Computed values

Compound  System  Method  Remark  Result
adsorbate-free Au(111)  Cl atom (in Cl4Mo; bonded to Mo, and to Au of the surface; one of 2 alike) of the adsorbed product of the step MoCl5 → MoCl4* + Cl*, surface concentration Γ = 0.86 nm⁻²  PBEsol ΔSCF on r2SCAN+rVV10 geometries  not checked against measurements; the real surface's full reconstruction is left out; the product may have lower forms  Cl 2p3/2 BE shift (after adding the work function of the surface without adsorbates, reference: Cl attached to H in HCl vapor) -4.37 eV
adsorbate-free Pt(111)  Cl atom (bonded to 3 Pt of the surface) of adsorbed atomic Cl, surface concentration Γ = 0.94 nm⁻²  RPBE ΔSCF on r2SCAN+rVV10 geometries  not checked against measurements  Cl 2p3/2 BE shift (after adding the work function of the surface without adsorbates, reference: Cl attached to H in HCl vapor) -3.28 eV
fluorinated rutile SnO2(110) surface (4.7 terminal F/nm², 4.7 bridging F/nm²)  Cl atom (in Cl2MoO2; bonded to Mo; one of 2 alike) of reacted MoO2Cl2 (turned into Cl2FMoO2 (with F from the slab, on F and Sn)), surface concentration Γ = 0.78 nm⁻²  HSE06 ΔSCF on r2SCAN+rVV10 geometries  not checked against measurements; other products may be lower  Cl 2p3/2 BE shift (reference: Cl attached to Mo in MoO2Cl2 vapor) -1.87 eV
bare bixbyite In2O3(111)  Cl atom (in Cl4Ta; bonded to Ta, and to In of the surface; Cl-Ta 2.85 Å, Cl-surface In 2.52 Å) of reacted TaCl5 (split into Cl4Ta (on In and O) and Cl (on In)), coverage 0.56 per nm²  PBEsol ΔSCF on r2SCAN+rVV10 geometries  not checked against measurements; other products may be lower  Cl 2p3/2 core-level shift vs. the mean of the 5 Cl atoms bonded to Ta in gas-phase TaCl5 -2.51 eV
Mo(110) surface with a 1/2 ML (2×1) oxygen overlayer in threefold sites  Cl atom (bonded to W; Cl-W 2.29 Å) of intact adsorbed WCl5, surface concentration Γ = 0.89 nm⁻²  PBEsol ΔSCF on r2SCAN+rVV10 geometries  not checked against measurements; partly dissociated, with a bond stretched by over 18%; at best metastable, as a reacted form is lower  Cl 2p3/2 BE shift (after adding the work function of the surface without adsorbates, reference: Cl attached to H in HCl vapor) -4.18 eV
AlN(10-10) with one OH on each surface Al atom and one H on each surface N atom  Cl atom (bonded to Al; accepting an H bond from O; one of 3 alike) of intact adsorbed AlCl3, surface concentration Γ = 1.08 nm⁻²  r2SCAN ΔSCF on r2SCAN+rVV10 geometries  not checked against measurements; the surface is metastable, as it has a lower form; a bond of the surface opens  Cl 2p3/2 BE shift (reference: Cl attached to Al in AlCl3 vapor) -2.84 eV; Cl 2p3/2 CLS in the initial-state approximation, relative to Cl bonded to Al in isolated AlCl3 molecules -1.77 eV; Cl 2p3/2 BE shift due to final-state effects, referenced to Cl bound to Al in AlCl3 vapor -1.07 eV
Ge(100)-(2×1) with two H atoms per dimer, one at each end  Cl atom (in Cl3Si; bonded to Si; one of 3 alike) of the adsorbed product of the step Ge-H* + SiCl4 → Ge-SiCl3* + HCl, surface concentration Γ = 0.78 nm⁻²  r2SCAN ΔSCF on r2SCAN+rVV10 geometries  not checked against measurements; the product may have lower forms  Cl 2p3/2 BE shift (reference: Cl attached to Si in SiCl4 vapor) -2.37 eV; Cl 2p3/2 CLS in the initial-state approximation, relative to Cl bonded to Si in isolated SiCl4 molecules -0.46 eV; Cl 2p3/2 BE shift due to final-state effects, referenced to Cl bound to Si in SiCl4 vapor -1.91 eV
bare β-Ga2O3(010)  Cl atom (in Cl3Ti; bonded to Ti) of the adsorbed product of the step TiCl4 → TiCl3* + Cl*, coverage 0.73 per nm²  PBEsol ΔSCF on r2SCAN+rVV10 geometries  not checked against measurements; the surface is metastable, as it has a lower form; the product may have lower forms  Cl 2p3/2 BE shift (reference: Cl attached to Ti in TiCl4 vapor) -1.04 eV
bare C54-TiSi2(001)  Cl atom (bonded to W, and to Ti of the surface; one of 4 alike) of intact adsorbed WCl5, coverage 0.64 per nm²  RPBE ΔSCF on r2SCAN+rVV10 geometries  not checked against measurements; the thin slab distorts; the surface is metastable, as it has a lower form; at best metastable, as a reacted form is lower  Cl 2p3/2 BE shift (after adding the work function of the surface without adsorbates, reference: Cl attached to H in HCl vapor) -5.03 eV
α-cristobalite SiO2(101) slab with single (Q3) silanols at a coverage of 4.9 nm⁻²  Cl atom (in Cl2Si; bonded to Si; accepting an H bond from O; one of 2 alike) of the adsorbed product of the step O-H* + O-SiCl3* → (O)2SiCl2* + HCl (earlier: SiCl4 binds at O-H and loses Cl as HCl), surface concentration Γ = 0.61 nm⁻²  HSE06 ΔSCF on r2SCAN+rVV10 geometries  not checked against measurements; the product may have lower forms  Cl 2p3/2 BE shift (reference: Cl attached to Si in SiCl4 vapor) -0.25 eV
bare MgO(100)  Cl atom (in Cl3Ti; bonded to Ti, and to Mg of the surface) of the adsorbed product of the step TiCl4 → TiCl3* + Cl*, coverage 0.71 per nm²  r2SCAN ΔSCF on r2SCAN+rVV10 geometries  not checked against measurements; the product may have lower forms  Cl 2p3/2 BE shift (reference: Cl attached to Ti in TiCl4 vapor) -3.50 eV; Cl 2p3/2 CLS in the initial-state approximation, relative to Cl bonded to Ti in isolated TiCl4 molecules -2.67 eV; Cl 2p3/2 BE shift due to final-state effects, referenced to Cl bound to Ti in TiCl4 vapor -0.83 eV
bare (110) face of RuAl  Cl atom (bonded to Al and 2 Ru of the surface) of reacted TaCl5 (split into Cl4Ta (on Al and Ru) and Cl (on Al and Ru)), surface concentration Γ = 1.00 nm⁻²  r2SCAN ΔSCF on r2SCAN+rVV10 geometries  not checked against measurements; other products may be lower  ΔE_B(Cl 2p3/2) + Φ(adsorbate-free surface), relative to the average over 5 Cl bonded to Ta in gaseous TaCl5 -2.33 eV; initial-state part of the Cl 2p3/2 shift (relative to Cl bonded to Ta in gaseous TaCl5, a mean over 5 such atoms, after adding the adsorbate-free surface's work function) 0.32 eV; final-state (screening) part of the Cl 2p3/2 shift (relative to Cl bonded to Ta in gaseous TaCl5, a mean over 5 such atoms, after adding the adsorbate-free surface's work function) -2.65 eV
bare Co(0001)  Cl atom (bonded to 3 Co of the surface; one of 3 alike) of the adsorbed product of the step MoCl3* → MoCl2* + Cl* (earlier: MoCl5 dissociates at its bond to Cl, then the fragment gives Cl to the face), coverage 1.19 per nm²  r2SCAN ΔSCF on r2SCAN+rVV10 geometries  not checked against measurements; the product may have lower forms  Cl 2p3/2 BE shift (after adding the work function of the surface without adsorbates, reference: Cl attached to H in HCl vapor) -3.79 eV; Cl 2p3/2 BE shift, initial-state part (adsorbate-free surface WF added, reference: Cl bonded to H in gas-phase HCl) 0.56 eV; Cl 2p3/2 BE shift due to final-state effects, referenced to Cl bound to H in HCl vapor (WF of the adsorbate-free surface added to the BE) -4.35 eV
am-InGaZnO4 with a surface OH concentration of 6.9 per nm²  Cl atom (in Cl4Ta; bonded to Ta, and to In of the surface) of reacted TaCl5 (split into Cl4Ta (on In and O) and Cl (on Ga)), surface concentration Γ = 0.86 nm⁻²  HSE06 ΔSCF on r2SCAN+rVV10 geometries  not checked against measurements; one small patch, and a learned potential made the glass; the surface is metastable, as it has a lower form; other products may be lower  Cl 2p3/2 core-level shift vs. the mean of the 5 Cl atoms bonded to Ta in gas-phase TaCl5 -2.54 eV
clean monoclinic HfO2(-111) slab  Cl atom (in Cl4Nb; bonded to Nb, and to Hf of the surface; one of 3 alike) of reacted NbCl5 (split into Cl4Nb (on Hf and O) and Cl (on Hf)), surface concentration Γ = 0.76 nm⁻²  HSE06 ΔSCF on r2SCAN+rVV10 geometries  not checked against measurements; other products may be lower  Cl 2p3/2 core-level shift vs. the mean of the 5 Cl atoms bonded to Nb in gas-phase NbCl5 -1.92 eV
pristine α-Al2O3(0001)  Cl atom (in C2H6ClSi; bonded to Si) of reacted SiMe2Cl2 (split into C2H6ClSi (on O) and Cl (on Al)), surface concentration Γ = 0.73 nm⁻²  r2SCAN ΔSCF on r2SCAN+rVV10 geometries  not checked against measurements; other products may be lower  core-level Cl 2p3/2 binding-energy shift (relative to Cl bonded to Si in gaseous SiMe2Cl2) -1.53 eV; initial-state part of the Cl 2p3/2 shift (relative to Cl bonded to Si in gaseous SiMe2Cl2) -0.57 eV; final-state (screening) part of the Cl 2p3/2 shift (relative to Cl bonded to Si in gaseous SiMe2Cl2) -0.96 eV
clean, distorted cubic TaN(100) surface  Cl atom (bonded to Si, and to Ta of the surface; Cl-Si 2.28 Å, Cl-surface Ta 2.62 Å; one of 2 alike) of intact adsorbed Si2Cl6, surface concentration Γ = 0.65 nm⁻²  RPBE ΔSCF on r2SCAN+rVV10 geometries  not checked against measurements; the thin slab distorts; the surface is metastable, as it has a lower form; partly dissociated, with a bond stretched by over 18%; the slab is probably too thin, so it may be 0.4 eV off  Cl 2p3/2 BE shift (after adding the work function of the surface without adsorbates, reference: Cl attached to Si in Si2Cl6 vapor) -3.27 eV
hydroxylated wurtzite ZnO(10-10) with 3.0 terminal OH, 3.0 bridging OH and 3.0 H2O per nm²  Cl atom (bonded to Zn of the surface; accepting 2 H bonds from O) of reacted MoO2Cl2 (split into ClHMoO3 (with OH from the slab, with no bond to the surface) and Cl (on Zn)), surface concentration Γ = 0.75 nm⁻²  PBEsol ΔSCF on r2SCAN+rVV10 geometries  not checked against measurements; other products may be lower  Cl 2p3/2 BE shift (reference: Cl attached to Mo in MoO2Cl2 vapor) -3.26 eV
unterminated 4H-SiC(11-20) surface  Cl atom (bonded to Hf, and to Si of the surface; one of 2 alike) of intact adsorbed HfCl4, surface concentration Γ = 0.93 nm⁻²  PBEsol ΔSCF on r2SCAN+rVV10 geometries  not checked against measurements  Cl 2p3/2 BE shift (reference: Cl attached to Hf in HfCl4 vapor) -0.89 eV
(0001)-oriented hexagonal La2O3 with a hydroxylated surface carrying 10.0 OH sites per nm²  Cl atom (in Cl5Si2; bonded to Si) of the adsorbed product of the step O-H* + Si2Cl6 → O-Si(SiCl3)Cl2* + HCl (SiCl3 = trichlorosilyl), surface concentration Γ = 0.83 nm⁻²  PBEsol ΔSCF on r2SCAN+rVV10 geometries  not checked against measurements; one of several forms of this termination; the surface is metastable, as it has a lower form; the product may have lower forms; a little less sure, as it converged slowly  Cl 2p3/2 BE shift (reference: Cl attached to Si in Si2Cl6 vapor) -4.50 eV
adsorbate-free Cu(111)  Cl atom (in Cl2MoO; bonded to Mo, and to Cu of the surface; one of 2 alike) of the adsorbed product of the step MoO2Cl2 → MoOCl2* + O*, surface concentration Γ = 1.14 nm⁻²  PBEsol ΔSCF on r2SCAN+rVV10 geometries  not checked against measurements; not fully relaxed in its magnetic state; the product may have lower forms  Cl 2p3/2 BE shift (after adding the work function of the surface without adsorbates, reference: Cl attached to Mo in MoO2Cl2 vapor) -2.80 eV
hydroxylated monoclinic ZrO2(-111) surface (4.5 bridging OH/nm²)  Cl atom (bonded to Al, and to Zr of the surface) of intact adsorbed AlCl3, surface concentration Γ = 0.75 nm⁻²  PBEsol ΔSCF on r2SCAN+rVV10 geometries  not checked against measurements; a bond of the surface opens  Cl 2p3/2 BE shift (reference: Cl attached to Al in AlCl3 vapor) -2.90 eV
clean Si(100)-p(2×2) with buckled dimers  Cl atom (bonded to Mo, and to Si of the surface) of intact adsorbed MoO2Cl2, surface concentration Γ = 0.85 nm⁻²  PBEsol ΔSCF on r2SCAN+rVV10 geometries  not checked against measurements; at best metastable, as a reacted form is lower  Cl 2p3/2 BE shift (reference: Cl attached to Mo in MoO2Cl2 vapor) -1.95 eV
adsorbate-free Ir(111)  Cl atom (in Cl4Mo; bonded to Mo) of the adsorbed product of the step MoCl5 → MoCl4* + Cl*, surface concentration Γ = 0.98 nm⁻²  RPBE ΔSCF on r2SCAN+rVV10 geometries  not checked against measurements; the product may have lower forms  Cl 2p3/2 BE shift (after adding the work function of the surface without adsorbates, reference: Cl attached to H in HCl vapor) -4.16 eV
W(110), with half a layer of O in threefold hollows (2×1)  Cl atom (in Cl3Hf; bonded to Hf, and to W of the surface) of reacted HfCl4 (split into Cl3Hf (on O and W) and Cl (on W)), coverage 0.88 per nm²  PBEsol ΔSCF on r2SCAN+rVV10 geometries  not checked against measurements; other products may be lower  Cl 2p3/2 BE shift (after adding the work function of the surface without adsorbates, reference: Cl attached to Hf in HfCl4 vapor) -1.94 eV
amorphous Ta2O5 with 4.7 OH per nm²  Cl atom (bonded to Mo; accepting an H bond from O; Cl-Mo 2.42 Å) of intact adsorbed MoO2Cl2, coverage 0.79 per nm²  r2SCAN ΔSCF on r2SCAN+rVV10 geometries  not checked against measurements; one small patch, and a learned potential made the glass; the surface is metastable, as it has a lower form  Cl 2p3/2 BE shift (reference: Cl attached to Mo in MoO2Cl2 vapor) -3.72 eV; Cl 2p3/2 CLS in the initial-state approximation, relative to Cl bonded to Mo in isolated MoO2Cl2 molecules -2.38 eV; Cl 2p3/2 BE shift due to final-state effects, referenced to Cl bound to Mo in MoO2Cl2 vapor -1.34 eV
(100)-oriented Si0.5Ge0.5 with a bare surface (tilted dimers, p(2×2) superstructure)  Cl atom (bonded to Si, and to Si of the surface) of intact adsorbed Si2Cl6, surface concentration Γ = 0.82 nm⁻²  r2SCAN ΔSCF on r2SCAN+rVV10 geometries  not checked against measurements; one random arrangement of the alloy; at best metastable, as a reacted form is lower  Cl 2p3/2 BE shift (reference: Cl attached to Si in Si2Cl6 vapor) -1.74 eV; Cl 2p3/2 CLS in the initial-state approximation, relative to Cl bonded to Si in isolated Si2Cl6 molecules 0.63 eV; Cl 2p3/2 BE shift due to final-state effects, referenced to Cl bound to Si in Si2Cl6 vapor -2.37 eV
adsorbate-free β-Si3N4(0001)  Cl atom (bonded to Si; Cl-Si 2.09 Å; one of 2 alike) of intact adsorbed Si2Cl6, surface concentration Γ = 0.67 nm⁻²  r2SCAN ΔSCF on r2SCAN+rVV10 geometries  not checked against measurements; the surface is metastable, as it has a lower form; partly dissociated, with a bond stretched by over 18%; at best metastable, as a reacted form is lower  Cl 2p3/2 BE shift (reference: Cl attached to Si in Si2Cl6 vapor) -1.71 eV; Cl 2p3/2 CLS in the initial-state approximation, relative to Cl bonded to Si in isolated Si2Cl6 molecules -0.55 eV; Cl 2p3/2 BE shift due to final-state effects, referenced to Cl bound to Si in Si2Cl6 vapor -1.16 eV
0.25 ML O(hcp)/Ru(0001)-(2×2)  Cl atom (in Cl4W; bonded to W) of reacted WCl6 (split into Cl4W (on O and Ru) and 2 × Cl (on Ru)), surface concentration Γ = 0.99 nm⁻²  RPBE ΔSCF on r2SCAN+rVV10 geometries  not checked against measurements; other products may be lower  Cl 2p3/2 BE shift (after adding the work function of the surface without adsorbates, reference: Cl attached to W in WCl6 vapor) -2.64 eV
adsorbate-free Pd(111)  Cl atom (in Cl4W; bonded to W, and to Pd of the surface; one of 3 alike) of the adsorbed product of the step WCl5 → WCl4* + Cl*, surface concentration Γ = 0.95 nm⁻²  PBEsol ΔSCF on r2SCAN+rVV10 geometries  not checked against measurements; the product may have lower forms  Cl 2p3/2 BE shift (after adding the work function of the surface without adsorbates, reference: Cl attached to H in HCl vapor) -3.73 eV
bare Rh(111)  Cl atom (bonded to Si, and to Rh of the surface; one of 3 alike) of intact adsorbed SiHCl3, coverage 1.01 per nm²  PBEsol ΔSCF on r2SCAN+rVV10 geometries  not checked against measurements; at best metastable, as a reacted form is lower  Cl 2p3/2 BE shift (after adding the work function of the surface without adsorbates, reference: Cl attached to Si in SiHCl3 vapor) -1.03 eV
bare CoSi2(111) slab whose topmost trilayer is Si–Co–Si  Cl atom (in Cl2Sn; bonded to Sn, and to Si of the surface; one of 2 alike) of reacted SnCl4 (split into Cl2Sn (on Co and Si) and 2 × Cl (on Co and Si)), surface concentration Γ = 0.91 nm⁻²  PBEsol ΔSCF on r2SCAN+rVV10 geometries  not checked against measurements; other products may be lower  Cl 2p3/2 BE shift (after adding the work function of the surface without adsorbates, reference: Cl attached to Sn in SnCl4 vapor) -2.36 eV